Simulation summary

At the PBEsol level, O diffusion along the coincidence interface of Cu(111) with O-terminated α-quartz SiO2(0001) (matched at 4:1 surface cells, rotated by 0°, SiO2 strained by 2.8% and 2.8%) (remark: the same calculation in r2SCAN missed its lab check; an idealized interface) shows a ΔE_sub of O relative to the most stable O state there of 0.06 eV and an interstitial O energy relative to the most stable O site there of 0.00 eV.
According to RPBE, O diffusion along the coincidence interface of Cu(111) with Ta-terminated trigonal Ta2N(0001) (periodic interface cell with 13:9 surface cells, 13.9° between the lattices, Ta2N strain -1.2% × -1.2%) (remark: the same calculation in r2SCAN missed its lab check; an idealized interface) has a ΔE_sub of O relative to the most stable O state there of 0.32 eV and an interstitial O energy relative to the most stable O site there of 0.00 eV.
According to RPBE+D4, oxygen diffusion in the Mo lattice (remark: the same calculation in r2SCAN missed its lab check) has a ΔE_sub of O relative to the most stable O state there of 0.48 eV and an interstitial O energy relative to the most stable O site there of 0.00 eV.